DFT results

- Hf3Zr2N5 (space group R-3m, rhombohedral), +1% axial strain in the [1-100] direction: r²SCAN atomic volume 12 Å^3/atom
- Mg2CdZnO4 (space group P4/mmm), +2% biaxial strain in the (110) plane, other dimensions held: GGA-PBE strain energy 9.850 meV per atom, average in-plane normal stress (+ tensile, − compressive) 6.507 GPa
- Ti2S3Se, two-dimensional crystal: rVV10 (remark: doubtful) N(E) within ~0.2 eV of E_F 0.154 states/eV per atom
- ZrTiO4 (space group P-4m2, tetragonal): GGA-PBEsol (remark: doubtful) hole conductivity effective mass (directional harmonic mean) 1.516 m_e